First-principles data

At the LAK on r²SCAN geometries level, a Zn atom (bonded to 4 O at 1.98 to 2.07 Å) in amorphous indium zinc oxide with an atomic In:Zn ratio of 1:5 (undefected host, quenched structure no. 6) (remark: such values missed their lab check; a learned potential made the glass) shows a QCC C_Q for Zn-67 of 20.3 MHz.

According to DD-PBE0 on HSE06 geometries, N on O's site next to Zr on Hf's site in HfO2 (Pca21) (charge 0, spin 1/2, on the O site with 3 Hf at a mean 2.10 Å, about C1 symmetry, nucleus: Hf with 1 N at 2.10 Å and 6 O at 2.11 to 2.24 Å, 2.1 Å from the atom with the most spin) (remark: the electron may be partly the host's own) has a net spin within the atom's Voronoi cell of -0.002 electrons.